Calculated properties

1. substitutional Nb at the Ni site 1.7 Å below the Ni/Si-terminated NiSi(111) surface, b < a < c setting: RPBE on rescaled rev-vdW-DF2 geometries (remark: the same calculation in rev-vdW-DF2 missed its lab check on pure metals; metastable, as a structure with a displaced host atom lies lower) Nb-for-Ni substitutional energy E_subst (reference states: pure solid Nb, pure ferromagnetic solid Ni) 1.24 eV, segregation energy relative to the equivalent site 4.0 Å below the surface (negative if this site is favored) -0.26 eV
2. As in place of one Si atom 5.1 Å below the Si-terminated C49-TiSi2(021) surface, axes a < c < b: RPBE on rescaled rev-vdW-DF2 geometries (remark: the same calculation in rev-vdW-DF2 missed its lab check on pure metals; the real surface would probably be partly covered by its own adatoms) ΔE for host + AsH3(g) → host with As in place of one Si + 3/2 H2(g) + Si(s) -0.01 eV
3. single Ge-for-Mo substitution 4.6 Å deep in the Mo/Si-terminated (110) slab of tetragonal MoSi2: rev-vdW-DF2 (remark: this method missed its lab check on pure metals) E_sub (Ge replacing Mo, solid Ge and Mo as references) 4.80 eV
4. F in place of one Ru atom 3.0 Å below the Ru(10-10) surface: rev-vdW-DF2 (remark: this method missed its lab check on pure metals) F-for-Ru substitutional energy with μ(F) = E(HF, gas) − ½E(H2, gas) and μ(Ru) = E(solid Ru) per atom 4.42 eV, segregation energy relative to the equivalent site 4.6 Å below the surface (negative if this site is favored) 0.01 eV
5. substitutional Ti atom in the top layer of Rh(111): rev-vdW-DF2 (remark: this method missed its lab check on pure metals) E_sub (Ti replacing Rh, solid Ti and Rh as references) -2.26 eV, segregation energy relative to the equivalent site 4.3 Å below the surface (negative if this site is favored) 0.13 eV